Relaxed structures from a DFT study of the reaction O-Ge(OMe)3* + Te(SiMe3)2 → O-Ge(OMe)2(Te(SiMe3))* + SiMe3(OMe) (ligand swap with a co-reactant; following O-H* + Ge(OMe)4 → O-Ge(OMe)3* + MeOH; the grafted Ge is bonded to one O of the surface) on α-cristobalite SiO2(101) with 4.9 single silanols per nm²

They can include metastable forms, forms that only their symmetry keeps from distorting, and reference structures, such as a clean host or a free molecule. Many lattices were held, and may come from another functional. Learned potentials proposed many of the starting structures, and made any amorphous part.

A slab (9 C, 1 Ge, 42 H, 67 O, 34 Si and 1 Te atoms), relaxed in r2SCAN+rVV10 with the first 40 atoms held:
154
Lattice="12.8567 0 0 -2.0524 12.6918 0 0 0 30" pbc="T T F"
H 7.08 2.814 6
H 3.353 5.987 6
H -0.375 9.16 6
H 8.755 12.333 6
H 1.73 0.184 6.474
H 10.859 3.357 6.474
H 7.132 6.53 6.474
H 3.405 9.703 6.474
O 5.86 1.102 7.332
O 2.133 4.275 7.332
O 11.262 7.448 7.332
O 7.535 10.621 7.332
Si 6.589 2.542 7.355
Si 2.862 5.715 7.355
Si -0.866 8.888 7.355
Si 8.264 12.061 7.355
Si 2.254 0.294 7.843
O 9.266 0.518 7.774
Si 11.383 3.467 7.843
O 5.539 3.691 7.774
Si 7.656 6.64 7.843
O 1.812 6.864 7.774
Si 3.929 9.813 7.843
O 10.942 10.037 7.774
O 0 2.816 7.898
O 9.129 5.989 7.898
O 5.402 9.162 7.898
O 1.675 12.335 7.898
Si 5.232 0.017 8.345
O 2.383 1.84 8.29
Si 1.505 3.19 8.345
O 11.512 5.013 8.29
Si 10.634 6.363 8.345
O 7.785 8.186 8.29
Si 6.907 9.536 8.345
O 4.058 11.358 8.29
O 7.806 2.577 8.414
O 4.078 5.75 8.414
O 0.351 8.923 8.414
O 9.48 12.096 8.414
Si 9.11 1.721 8.849
Si 10.775 11.238 8.847
O 10.408 2.68 8.865
Si 5.379 4.891 8.85
O 6.679 5.851 8.866
Si 1.652 8.067 8.859
O 2.957 9.02 8.867
O -0.774 12.188 8.869
O 5.233 0.644 9.834
O 1.54 3.83 9.825
O 10.671 7.015 9.818
O 6.912 10.172 9.83
O 8.953 1.142 10.349
O 5.204 4.287 10.339
O 10.517 10.656 10.329
O 1.467 7.518 10.37
O 0.115 2.149 11.248
O 9.182 5.37 11.218
Si 4.59 0.407 11.296
Si 0.883 3.575 11.272
Si 9.991 6.772 11.253
O 5.469 8.553 11.31
Si 6.269 9.959 11.292
O 1.773 11.673 11.298
O 3.577 1.617 11.648
O -0.153 4.773 11.598
O 8.982 7.985 11.586
O 5.283 11.189 11.635
Si 11.071 10.841 11.836
Si 9.452 1.39 11.87
Si 5.687 4.521 11.867
Si 1.939 7.702 11.912
O -0.324 10.181 11.947
O 7.159 3.91 12.14
O 3.411 7.084 12.143
O 10.908 0.758 12.152
O 9.575 2.963 12.214
O 5.804 6.094 12.195
O -1.633 12.399 12.227
O 5.782 0.465 12.393
Si 12.469 1.095 12.38
O 2.035 3.605 12.406
Si 8.704 4.314 12.355
O 11.148 6.767 12.384
Si 4.959 7.456 12.397
O 2.037 9.253 12.359
O 7.454 9.982 12.394
Si 1.171 10.624 12.389
Si -0.388 5.901 12.737
Si 8.759 9.099 12.74
O 8.379 0.66 12.831
Si 3.363 2.757 12.787
O 4.642 3.754 12.833
O 0.892 6.881 12.84
O 10.042 10.081 12.838
Si 5.072 12.333 12.757
O 8.939 4.982 13.827
O 1.165 11.345 13.824
O -0.131 1.737 13.856
O 5.162 8.023 13.905
H 0.779 1.676 14.186
O 3.038 2.117 14.238
H 9.851 4.935 14.153
O -0.766 5.186 14.156
H 6.073 8.195 14.181
O 8.412 8.37 14.156
O 4.902 11.645 14.209
H 8.768 7.486 14.303
H -0.305 4.368 14.379
H -1.289 9.083 14.425
H 6.653 2.197 14.536
H 1.69 11.057 14.602
H 3.698 1.535 14.661
H 0.32 8.746 15.074
H -0.982 7.575 15.299
C -0.751 8.644 15.272
H 3.654 9.137 15.432
O 5.269 0.966 15.531
C 6.11 2.141 15.485
H 5.448 3.005 15.561
Ge 4.046 12.113 15.669
H 1.171 6.526 15.787
O 2.742 10.962 15.943
H -1.384 11.771 15.871
H 6.971 11.826 15.877
H 6.815 2.145 16.32
C 3.16 9.617 16.282
H 9.19 9.7 16.324
H 1.549 4.93 16.448
H 2.259 9.072 16.564
H 0.21 11.507 16.595
C 1.451 5.994 16.698
H 10.996 6.051 16.67
C -0.86 11.336 16.732
Si -1.257 9.515 16.844
H 6.388 10.423 16.806
C 6.483 11.514 16.805
H 2.436 6.349 17.013
O 5.205 12.146 16.974
H 3.828 9.639 17.148
C 9.77 9.285 17.156
H 11.46 4.48 17.327
H 9.505 8.229 17.257
C 11.382 5.549 17.56
H -1.179 11.87 17.631
H 7.095 11.818 17.654
Si 0.2 6.208 18.076
H 9.475 9.791 18.08
H 10.653 5.669 18.366
Te 0.046 8.614 18.815
H 0.914 4.22 19.353
C 0.793 5.284 19.587
H 1.759 5.662 19.933
H 0.082 5.371 20.413

A slab (5 C, 1 Ge, 30 H, 66 O, 33 Si and 1 Te atoms), relaxed in r2SCAN+rVV10 with the first 40 atoms held:
136
Lattice="12.8567 0 0 -2.0524 12.6918 0 0 0 30" pbc="T T F"
H 7.08 2.814 6
H 3.353 5.987 6
H -0.375 9.16 6
H 8.755 12.333 6
H 1.73 0.184 6.474
H 10.859 3.357 6.474
H 7.132 6.53 6.474
H 3.405 9.703 6.474
O 5.86 1.102 7.332
O 2.133 4.275 7.332
O 11.262 7.448 7.332
O 7.535 10.621 7.332
Si 6.589 2.542 7.355
Si 2.862 5.715 7.355
Si -0.866 8.888 7.355
Si 8.264 12.061 7.355
Si 2.254 0.295 7.843
O 9.267 0.518 7.774
Si 11.383 3.467 7.843
O 5.539 3.691 7.774
Si 7.656 6.64 7.843
O 1.812 6.864 7.774
Si 3.929 9.813 7.843
O 10.941 10.037 7.774
O 0 2.816 7.898
O 9.129 5.989 7.898
O 5.402 9.162 7.898
O 1.675 12.335 7.898
Si 5.232 0.017 8.345
O 2.383 1.84 8.29
Si 1.505 3.19 8.345
O 11.512 5.013 8.29
Si 10.634 6.363 8.345
O 7.785 8.186 8.29
Si 6.907 9.536 8.345
O 4.058 11.358 8.29
O 7.806 2.577 8.414
O 4.078 5.75 8.414
O 0.351 8.923 8.414
O 9.481 12.096 8.414
Si 9.11 1.722 8.849
Si 1.644 8.063 8.846
Si 10.779 11.238 8.849
O 10.409 2.679 8.864
Si 5.379 4.895 8.853
O 6.682 5.85 8.865
O 2.953 9.013 8.869
O -0.772 12.191 8.866
O 5.253 0.62 9.849
O 1.553 3.838 9.819
O 10.675 7.024 9.814
O 6.927 10.126 9.848
O 1.377 7.465 10.322
O 10.551 10.67 10.34
O 8.947 1.156 10.353
O 5.203 4.331 10.358
O 0.146 2.116 11.205
O 9.217 5.354 11.196
Si 4.631 0.369 11.32
Si 0.897 3.55 11.257
Si 10.013 6.765 11.255
Si 6.304 9.918 11.323
O 1.8 11.643 11.319
O 5.449 8.544 11.36
O -0.156 4.724 11.601
O 8.999 7.961 11.617
O 5.343 11.182 11.634
O 3.617 1.577 11.676
Si 1.924 7.615 11.832
Si 9.459 1.396 11.871
Si 5.691 4.543 11.889
O 3.393 6.961 11.932
Si 11.099 10.846 11.853
O -0.296 10.181 11.977
O 10.92 0.761 12.123
O 7.169 3.928 12.119
O 9.58 2.965 12.236
Si 8.714 4.323 12.344
O 5.798 6.101 12.302
O 2.079 9.167 12.257
O -1.608 12.405 12.259
O 5.804 0.398 12.441
Si 12.479 1.097 12.358
O 2.053 3.578 12.385
O 11.181 6.742 12.374
Si 4.875 7.427 12.392
O 7.479 9.91 12.433
Si 1.228 10.544 12.37
Si -0.376 5.856 12.738
O 8.397 0.667 12.843
Si 3.381 2.741 12.779
O 4.652 3.739 12.834
O 0.913 6.831 12.831
Si 8.819 9.071 12.789
O 10.068 10.096 12.841
Si 5.124 12.298 12.781
O -0.147 1.803 13.814
O 8.928 5.021 13.806
O 4.92 7.946 13.921
O 1.356 11.119 13.877
H 9.849 5.093 14.1
H 0.758 1.754 14.158
O 3.017 2.122 14.238
O -0.735 5.134 14.157
O 8.71 8.362 14.241
H 4.327 8.66 14.22
O 5.059 11.572 14.211
H -0.431 4.224 14.263
H 8.431 7.44 14.253
H 1.976 10.608 14.437
H 6.569 2.659 14.473
H 3.608 1.476 14.655
O 3.313 9.81 15.29
C 6.572 3.179 15.435
H 7.321 3.976 15.373
H 8.651 0.689 15.533
H 7.29 10.653 15.519
H 5.589 3.64 15.563
H 6.414 9.109 15.571
Ge 4.344 11.224 15.765
H 2.248 8.162 15.874
C 6.739 9.966 16.167
C 2.802 8.975 16.346
C 8.596 1.134 16.53
H 9.397 1.88 16.598
Si 6.98 2.011 16.813
O 5.629 10.629 16.804
Te 5.031 0.317 16.876
H 3.621 8.564 16.941
H 2.125 9.541 16.995
H 7.397 9.623 16.967
H 8.784 0.355 17.271
C 6.928 2.846 18.479
H 7.673 3.648 18.501
H 5.952 3.295 18.678
H 7.155 2.147 19.287

A slab (5 C, 1 Ge, 30 H, 66 O, 33 Si and 1 Te atoms), relaxed in r2SCAN+rVV10 with the first 40 atoms held:
136
Lattice="12.8567 0 0 -2.0524 12.6918 0 0 0 30" pbc="T T F"
H 7.08 2.814 6
H 3.353 5.987 6
H -0.375 9.16 6
H 8.755 12.333 6
H 1.73 0.184 6.474
H 10.859 3.357 6.474
H 7.132 6.53 6.474
H 3.405 9.703 6.474
O 5.86 1.102 7.332
O 2.133 4.275 7.332
O 11.262 7.448 7.332
O 7.535 10.621 7.332
Si 6.589 2.542 7.355
Si 2.862 5.715 7.355
Si -0.866 8.888 7.355
Si 8.264 12.061 7.355
Si 2.254 0.295 7.843
O 9.267 0.518 7.774
Si 11.383 3.467 7.843
O 5.539 3.691 7.774
Si 7.656 6.64 7.843
O 1.812 6.864 7.774
Si 3.929 9.813 7.843
O 10.941 10.037 7.774
O 0 2.816 7.898
O 9.129 5.989 7.898
O 5.402 9.162 7.898
O 1.675 12.335 7.898
Si 5.232 0.017 8.345
O 2.383 1.84 8.29
Si 1.505 3.19 8.345
O 11.512 5.013 8.29
Si 10.634 6.363 8.345
O 7.785 8.186 8.29
Si 6.907 9.536 8.345
O 4.058 11.358 8.29
O 7.806 2.577 8.414
O 4.078 5.75 8.414
O 0.351 8.923 8.414
O 9.481 12.096 8.414
Si 9.111 1.723 8.846
Si 1.645 8.063 8.846
Si 10.779 11.239 8.849
O 10.409 2.68 8.863
Si 5.378 4.893 8.857
O 6.681 5.848 8.865
O 2.953 9.015 8.87
O -0.772 12.19 8.866
O 5.249 0.624 9.846
O 1.556 3.853 9.81
O 10.666 7.02 9.817
O 6.916 10.134 9.847
O 8.955 1.149 10.346
O 1.391 7.456 10.321
O 10.554 10.671 10.341
O 5.201 4.327 10.364
O 0.188 2.115 11.202
O 9.228 5.344 11.215
Si 4.639 0.376 11.321
Si 0.913 3.561 11.252
Si 10.016 6.76 11.265
Si 6.302 9.909 11.324
O 1.814 11.647 11.335
O 5.473 8.518 11.353
O -0.154 4.72 11.603
O 9.001 7.954 11.639
O 3.618 1.578 11.68
O 5.314 11.145 11.662
Si 1.939 7.606 11.832
Si 9.482 1.38 11.859
Si 5.702 4.524 11.894
O 3.408 6.956 11.945
Si -1.745 10.844 11.85
O -0.284 10.174 11.964
O 10.952 0.761 12.098
O 7.178 3.906 12.113
O 9.589 2.946 12.239
O 2.094 9.162 12.245
O 5.808 6.081 12.312
O -1.583 12.402 12.257
O 5.826 0.422 12.425
Si 12.507 1.097 12.351
O 2.084 3.615 12.365
Si 8.721 4.303 12.353
O 11.192 6.743 12.376
Si 4.896 7.414 12.396
O 7.488 9.919 12.421
Si 1.238 10.533 12.365
Si -0.368 5.854 12.741
O 8.439 0.616 12.819
Si 3.384 2.747 12.777
O 0.924 6.826 12.829
Si 8.825 9.083 12.794
O 10.082 10.097 12.842
Si 5.128 12.299 12.781
O 4.681 3.713 12.857
O -0.125 1.807 13.805
O 8.911 4.99 13.821
O 4.966 7.945 13.92
O 1.36 11.081 13.884
H 0.784 1.776 14.143
H 9.828 5.104 14.113
O 2.974 2.134 14.227
O -0.723 5.133 14.16
H 4.387 8.669 14.225
O 5.033 11.628 14.236
H -0.435 4.216 14.259
H 8.291 7.542 14.306
O 8.711 8.407 14.263
H 1.976 10.555 14.432
H 6.663 2.449 14.573
H 3.535 1.464 14.652
H 8.017 1.496 15.201
O 3.364 9.795 15.299
C 7.353 2.338 15.414
H 7.967 3.245 15.454
H 7.242 10.764 15.623
H 6.332 9.246 15.763
Ge 4.262 11.301 15.764
H 2.342 8.125 15.896
C 6.664 10.136 16.306
C 2.875 8.956 16.361
H 4.689 3.809 16.593
Te 4.712 0.26 16.775
O 5.557 10.867 16.872
Si 6.457 2.129 17.023
H 3.705 8.569 16.958
H 2.187 9.506 17.01
H 7.296 9.833 17.142
C 5.379 3.598 17.414
H 6.011 4.482 17.554
H 8.121 0.737 18.198
H 4.798 3.452 18.328
C 7.608 1.679 18.412
H 8.367 2.46 18.534
H 7.074 1.568 19.358

A slab (5 C, 1 Ge, 30 H, 66 O, 33 Si and 1 Te atoms), relaxed in r2SCAN+rVV10 with the first 40 atoms held:
136
Lattice="12.8567 0 0 -2.0524 12.6918 0 0 0 30" pbc="T T F"
H 7.08 2.814 6
H 3.353 5.987 6
H -0.375 9.16 6
H 8.755 12.333 6
H 1.73 0.184 6.474
H 10.859 3.357 6.474
H 7.132 6.53 6.474
H 3.405 9.703 6.474
O 5.86 1.102 7.332
O 2.133 4.275 7.332
O 11.262 7.448 7.332
O 7.535 10.621 7.332
Si 6.589 2.542 7.355
Si 2.862 5.715 7.355
Si -0.866 8.888 7.355
Si 8.264 12.061 7.355
Si 2.254 0.295 7.843
O 9.267 0.518 7.774
Si 11.383 3.467 7.843
O 5.539 3.691 7.774
Si 7.656 6.64 7.843
O 1.812 6.864 7.774
Si 3.929 9.813 7.843
O 10.941 10.037 7.774
O 0 2.816 7.898
O 9.129 5.989 7.898
O 5.402 9.162 7.898
O 1.675 12.335 7.898
Si 5.232 0.017 8.345
O 2.383 1.84 8.29
Si 1.505 3.19 8.345
O 11.512 5.013 8.29
Si 10.634 6.363 8.345
O 7.785 8.186 8.29
Si 6.907 9.536 8.345
O 4.058 11.358 8.29
O 7.806 2.577 8.414
O 4.078 5.75 8.414
O 0.351 8.923 8.414
O 9.481 12.096 8.414
Si 9.11 1.721 8.845
Si 5.379 4.892 8.849
Si 10.775 11.24 8.846
O 10.408 2.679 8.863
O 6.679 5.849 8.865
Si 1.649 8.065 8.854
O 2.954 9.019 8.867
O -0.77 12.187 8.868
O 5.272 0.622 9.847
O 1.55 3.836 9.821
O 10.656 7.01 9.823
O 6.918 10.151 9.836
O 8.952 1.127 10.336
O 5.194 4.287 10.335
O 10.516 10.689 10.34
O 1.435 7.499 10.353
O 0.15 2.104 11.201
Si 4.653 0.363 11.314
Si 0.895 3.542 11.258
O 9.201 5.368 11.252
Si 10.008 6.771 11.28
O 5.477 8.539 11.341
Si 6.3 9.933 11.311
O 1.826 11.633 11.303
O -0.15 4.716 11.614
O 9.013 7.983 11.646
O 5.321 11.175 11.647
O 3.62 1.559 11.662
Si 9.47 1.379 11.848
Si 11.091 10.843 11.841
Si 5.707 4.502 11.857
Si 1.946 7.648 11.882
O -0.302 10.172 11.9
O 3.423 7.025 12.043
O 10.928 0.728 12.102
O 7.173 3.861 12.083
O 9.61 2.951 12.178
O 5.829 6.068 12.213
O 2.047 9.197 12.345
O -1.587 12.397 12.279
Si 12.477 1.086 12.352
O 2.053 3.549 12.386
Si 8.709 4.283 12.352
O 11.193 6.742 12.381
Si 4.956 7.416 12.396
O 7.489 9.954 12.402
Si 1.197 10.565 12.352
O 5.803 0.393 12.457
O 8.404 0.671 12.826
Si 3.392 2.727 12.763
O 4.658 3.727 12.82
Si -0.366 5.854 12.75
O 0.924 6.828 12.837
Si 8.81 9.108 12.801
Si 5.133 12.3 12.796
O 10.093 10.09 12.858
O -0.173 1.799 13.809
O 8.856 4.883 13.854
O 5.186 7.895 13.919
O 1.245 11.179 13.861
H 0.791 12.017 14
H 9.745 5.131 14.142
H 0.732 1.801 14.153
O 3.036 2.075 14.214
O -0.702 5.14 14.175
O 5.112 11.625 14.249
H -0.464 4.208 14.257
O 8.646 8.459 14.275
H 4.574 8.559 14.318
H 7.817 7.99 14.43
H 6.47 2.623 14.539
H 3.719 1.621 14.739
O 3.517 9.611 15.106
H 2.273 8.017 15.384
C 6.389 3.119 15.511
H 7.144 3.914 15.529
H 5.402 3.586 15.567
H 7.159 10.521 15.682
Ge 4.231 11.14 15.683
H 8.515 0.687 15.751
C 2.515 8.955 15.889
H 1.611 9.567 15.941
H 6.278 9.009 16.004
C 6.584 9.97 16.432
Te 4.782 0.167 16.743
C 8.36 1.125 16.741
Si 6.687 1.918 16.893
H 9.107 1.916 16.872
H 2.88 8.736 16.898
O 5.453 10.722 16.887
H 7.216 9.785 17.302
H 8.527 0.351 17.491
C 6.434 2.696 18.568
H 5.429 3.111 18.675
H 7.148 3.517 18.698
H 6.594 1.975 19.372

A slab (5 C, 1 Ge, 30 H, 66 O, 33 Si and 1 Te atoms), relaxed in r2SCAN+rVV10 with the first 40 atoms held:
136
Lattice="12.8567 0 0 -2.0524 12.6918 0 0 0 30" pbc="T T F"
H 7.08 2.814 6
H 3.353 5.987 6
H -0.375 9.16 6
H 8.755 12.333 6
H 1.73 0.184 6.474
H 10.859 3.357 6.474
H 7.132 6.53 6.474
H 3.405 9.703 6.474
O 5.86 1.102 7.332
O 2.133 4.275 7.332
O 11.262 7.448 7.332
O 7.535 10.621 7.332
Si 6.589 2.542 7.355
Si 2.862 5.715 7.355
Si -0.866 8.888 7.355
Si 8.264 12.061 7.355
Si 2.254 0.294 7.843
O 9.266 0.518 7.774
Si 11.383 3.467 7.843
O 5.539 3.691 7.774
Si 7.656 6.64 7.843
O 1.812 6.864 7.774
Si 3.929 9.813 7.843
O 10.942 10.037 7.774
O 0 2.816 7.898
O 9.129 5.989 7.898
O 5.402 9.162 7.898
O 1.675 12.335 7.898
Si 5.232 0.017 8.345
O 2.383 1.84 8.29
Si 1.505 3.19 8.345
O 11.512 5.013 8.29
Si 10.634 6.363 8.345
O 7.785 8.186 8.29
Si 6.907 9.536 8.345
O 4.058 11.358 8.29
O 7.806 2.577 8.414
O 4.078 5.75 8.414
O 0.351 8.923 8.414
O 9.48 12.096 8.414
Si 9.111 1.722 8.847
Si 5.379 4.891 8.85
Si 10.774 11.236 8.847
O 10.409 2.681 8.865
O 6.68 5.85 8.866
Si 1.652 8.067 8.858
O 2.956 9.021 8.866
O -0.775 12.187 8.87
O 5.241 0.639 9.835
O 1.536 3.827 9.827
O 10.681 7.012 9.819
O 6.904 10.174 9.831
O 8.963 1.142 10.347
O 5.202 4.289 10.338
O 10.501 10.644 10.323
O 1.47 7.513 10.367
O 9.196 5.354 11.202
Si 4.609 0.404 11.303
O 0.134 2.135 11.262
Si 0.891 3.568 11.278
Si 10.001 6.758 11.251
O 5.489 8.547 11.325
Si 6.288 9.954 11.306
O 1.804 11.667 11.326
O 3.592 1.614 11.646
O -0.147 4.761 11.615
O 8.981 7.958 11.588
O 5.304 11.177 11.686
Si 11.082 10.807 11.823
Si 9.468 1.391 11.864
Si 5.694 4.517 11.863
Si 1.951 7.7 11.907
O -0.305 10.16 11.882
O 7.167 3.897 12.12
O 3.422 7.073 12.13
O 10.919 0.753 12.157
O 9.593 2.963 12.215
O 5.818 6.087 12.203
O -1.63 12.367 12.217
Si 8.71 4.307 12.342
O 5.801 0.468 12.399
Si 12.486 1.068 12.379
O 2.048 3.603 12.406
O 11.152 6.749 12.39
Si 4.966 7.448 12.401
O 2.058 9.25 12.352
O 7.489 9.971 12.39
Si 1.168 10.607 12.386
Si -0.376 5.899 12.746
Si 8.782 9.072 12.749
O 8.394 0.674 12.83
Si 3.375 2.752 12.783
O 4.654 3.749 12.834
O 0.899 6.887 12.837
O 10.083 10.03 12.836
Si 5.088 12.342 12.787
O 8.925 4.983 13.815
O 1.045 11.273 13.84
O -0.104 1.682 13.868
O 5.148 8.008 13.914
H 0.818 1.646 14.169
O 3.046 2.108 14.232
H 9.829 4.926 14.159
O -0.736 5.2 14.177
H 6.051 8.198 14.203
O 8.434 8.335 14.16
H 8.731 7.421 14.257
O 4.945 11.703 14.263
H -0.228 4.42 14.424
H 6.639 2.381 14.524
H 7.618 11.535 14.511
H 1.703 11.211 14.567
H 3.73 1.551 14.659
H 9.311 11.873 14.902
H 8.986 1.889 14.974
H 10.693 2.161 15.335
H 3.64 9.334 15.264
C 8.337 11.605 15.329
O 5.307 1.05 15.439
C 6.059 2.273 15.447
H 5.343 3.094 15.505
C 9.725 1.892 15.777
H 8.427 10.62 15.793
Ge 4.132 12.222 15.75
O 2.741 11.127 15.9
H 2.057 9.211 16.074
C 3.02 9.724 16.075
H 6.728 2.318 16.313
H 9.445 2.657 16.506
Si 9.9 0.211 16.557
H 3.516 9.551 17.035
H 12.078 0.538 17.622
Te 5.665 12.23 17.744
C 11.085 0.265 17.998
H 9.119 11.986 18.491
H 10.793 1.008 18.745

A slab (5 C, 1 Ge, 30 H, 66 O, 33 Si and 1 Te atoms), relaxed in r2SCAN+rVV10 with the first 40 atoms held:
136
Lattice="12.8567 0 0 -2.0524 12.6918 0 0 0 30" pbc="T T F"
H 7.08 2.814 6
H 3.353 5.987 6
H -0.375 9.16 6
H 8.755 12.333 6
H 1.73 0.184 6.474
H 10.859 3.357 6.474
H 7.132 6.53 6.474
H 3.405 9.703 6.474
O 5.86 1.102 7.332
O 2.133 4.275 7.332
O 11.262 7.448 7.332
O 7.535 10.621 7.332
Si 6.589 2.542 7.355
Si 2.862 5.715 7.355
Si -0.866 8.888 7.355
Si 8.264 12.061 7.355
Si 2.254 0.295 7.843
O 9.267 0.518 7.774
Si 11.383 3.467 7.843
O 5.539 3.691 7.774
Si 7.656 6.64 7.843
O 1.812 6.864 7.774
Si 3.929 9.813 7.843
O 10.941 10.037 7.774
O 0 2.816 7.898
O 9.129 5.989 7.898
O 5.402 9.162 7.898
O 1.675 12.335 7.898
Si 5.232 0.017 8.345
O 2.383 1.84 8.29
Si 1.505 3.19 8.345
O 11.512 5.013 8.29
Si 10.634 6.363 8.345
O 7.785 8.186 8.29
Si 6.907 9.536 8.345
O 4.058 11.358 8.29
O 7.806 2.577 8.414
O 4.078 5.75 8.414
O 0.351 8.923 8.414
O 9.481 12.096 8.414
Si 9.111 1.722 8.847
Si 5.379 4.892 8.849
Si 10.775 11.236 8.848
O 10.409 2.681 8.864
O 6.68 5.85 8.864
Si 1.65 8.065 8.856
O 2.954 9.02 8.866
O -0.774 12.189 8.869
O 5.235 0.638 9.835
O 1.539 3.826 9.828
O 10.679 7.017 9.816
O 6.898 10.171 9.834
O 8.964 1.145 10.35
O 5.205 4.292 10.338
O 10.517 10.649 10.327
O 1.458 7.492 10.354
O 9.194 5.358 11.194
Si 9.998 6.763 11.248
Si 4.6 0.41 11.302
O 0.131 2.132 11.252
Si 0.887 3.566 11.275
O 5.473 8.554 11.33
Si 6.28 9.955 11.31
O 1.791 11.676 11.335
O 3.588 1.625 11.64
O -0.155 4.754 11.61
O 8.978 7.962 11.589
O 5.303 11.184 11.693
Si 11.083 10.812 11.834
Si 9.464 1.399 11.868
Si 5.694 4.53 11.863
Si 1.949 7.68 11.89
O -0.306 10.166 11.922
O 7.165 3.905 12.124
O 3.417 7.044 12.099
O 10.915 0.762 12.167
O 9.589 2.97 12.217
O 5.823 6.099 12.202
O -1.632 12.373 12.231
Si 8.708 4.318 12.339
O 2.068 9.235 12.303
O 5.795 0.48 12.394
Si 12.484 1.075 12.378
O 2.036 3.596 12.413
O 11.149 6.75 12.385
Si 4.949 7.449 12.402
O 7.481 9.967 12.396
Si 1.185 10.59 12.388
Si -0.381 5.896 12.74
O 8.388 0.682 12.836
Si 3.376 2.762 12.78
O 4.649 3.764 12.829
O 0.895 6.88 12.828
Si 8.778 9.073 12.753
O 10.073 10.04 12.837
Si 5.079 12.353 12.786
O 8.927 5.002 13.808
O -0.099 1.704 13.861
O 5.087 8.003 13.916
O 1.124 11.214 13.867
H 9.837 4.962 14.141
H 0.826 1.674 14.154
O 3.072 2.112 14.233
O -0.745 5.192 14.169
H 8.696 7.403 14.235
H 5.967 8.236 14.233
O 8.457 8.336 14.168
O 4.915 11.721 14.265
H -0.267 4.385 14.389
H 6.71 2.506 14.505
H 1.832 11.108 14.537
H 7.621 11.618 14.498
H 3.796 1.609 14.661
H 9.322 11.924 14.871
H 9.026 2.007 14.971
H 10.75 2.235 15.276
C 8.347 11.682 15.31
O 5.392 1.171 15.428
C 6.137 2.397 15.432
H 5.418 3.216 15.495
C 9.791 1.991 15.749
H 8.421 10.699 15.783
Ge 4.189 12.319 15.753
O 2.813 11.21 15.938
H 6.812 2.443 16.293
Si 9.952 0.31 16.531
H 9.553 2.762 16.486
H 1.131 10.688 16.966
H 1.511 12.427 17.038
C 1.937 11.418 17.052
H 12.15 0.61 17.562
Te 5.725 12.366 17.746
C 11.159 0.354 17.955
H 2.465 11.257 17.998
H 9.185 12.076 18.45
H 10.891 1.105 18.702

A free molecule (4 C, 12 H, 1 O and 1 Si atoms), relaxed in r2SCAN+rVV10:
18
pbc="F F F"
C 1.524 -0.671 -1.691
O 0.468 0.218 -1.384
H 1.193 -1.717 -1.653
H 2.372 -0.549 -1.005
H 1.871 -0.457 -2.704
C -0.947 -1.474 0.477
Si -0.277 0.226 0.094
C -1.643 1.474 -0.065
C 0.936 0.728 1.421
H -1.621 -1.821 -0.311
H -0.147 -2.213 0.583
H -1.509 -1.47 1.416
H -2.361 1.173 -0.832
H -1.244 2.452 -0.347
H -2.186 1.591 0.878
H 1.366 1.712 1.211
H 1.76 0.015 1.513
H 0.445 0.781 2.398
